1. Sn₂SSe₃ (space group Pmn2₁): r2SCAN+D3(BJ) (remark: doubtful) CBM effective mass 0.32 m_e
2. AlGa2PSb2 (space group I-4m2): HSE06 CBM effective mass 0.21 m_e
3. Cs₂LiScCl₆ (space group P-3m1): r2SCAN CBM effective mass 3.25 m_e
4. Zn₄AlGa₃P₄O₄ (space group P1): r2SCAN CBM effective mass 0.20 m_e
5. CdHgZn₂Te₄ (space group P-42m): SG4 CBM effective mass 0.04 m_e
6. CdHgZnSe₃ (space group Cm): r2SCAN CBM effective mass 0.06 m_e
7. CaMgAsCl (space group R-3m): r2SCAN+D3(BJ) CBM effective mass 0.42 m_e
8. RbBeAs (space group P-6m2): HSE06 CBM effective mass 0.28 m_e
9. SrCu₂SiS₃Se (space group P1): PBEsol CBM effective mass 0.43 m_e
10. Na₂AlGaTe₄ (space group I-42m): WC CBM effective mass 0.23 m_e
11. YLuPSbO8 (space group I-4m2): r2SCAN CBM effective mass 0.62 m_e
12. AlB₃P₃As (space group Pm): r2SCAN CBM effective mass 0.35 m_e
13. BaSb2B2O7 (space group R32): PBEsol CBM effective mass 0.63 m_e
14. Na₂CaO₂ (space group P-3m1): PBEsol CBM effective mass 0.37 m_e
15. InAl₃As₄ (space group Pm), lattice parameters set to InAl₃P₄ values: GLLB-SC (remark: doubtful) CBM effective mass 0.30 m_e
16. Al₂SnSe (space group I-42d): EV93 CBM effective mass 0.11 m_e
17. CaPbCl4 (space group P4/mmm): optB88-vdW CBM effective mass 0.44 m_e
18. MgHgO₂ (space group R-3m): PBEsol+D3(BJ) CBM effective mass 0.43 m_e
19. LaScCu2O2Te2 (space group P4mm): HSE06 CBM effective mass 0.73 m_e
20. Ca₂PtSe (space group P4/mmm): PBEsol (remark: doubtful: two programs disagree under PBEsol) CBM effective mass 0.15 m_e
21. Ag3NbSeTe3 (space group R3m): PBEsol CBM effective mass 1.02 m_e
22. YTaO₄ (space group Cmc2₁): OFR2 (remark: doubtful) CBM effective mass 1.71 m_e
23. K₂LuTlI₆ (space group R3): MVS CBM effective mass 0.75 m_e
24. NaSr₂LaTe₄ (space group P2/m): PBEsol CBM effective mass 0.40 m_e
25. MgPb₂SnTe₃S (space group Pm): r2SCAN+rVV10 (remark: doubtful: the gap is so narrow that the bands may be inverted) CBM effective mass 0.13 m_e
26. NaGeP (space group R3m): vdW-DF CBM effective mass 0.29 m_e
27. Ca4AsSbO (space group I4mm): PBEsol CBM effective mass 0.23 m_e
28. LiCu2SbS4 (space group I-4): r2SCAN (remark: doubtful) CBM effective mass 0.39 m_e
29. AcCuSO₆ (space group P312): PBEsol CBM effective mass 1.63 m_e
30. In₂AlGaAs₂Sb₂ (space group Pm): r2SCAN (remark: doubtful: the gap is so narrow that the bands may be inverted) CBM effective mass 0.03 m_e
31. AlNbO₄ (space group P2/c): r2SCAN CBM effective mass 1.45 m_e
32. Al₂Ga₃BP₆ (space group Pmm2): PBEsol+D3 CBM effective mass 0.36 m_e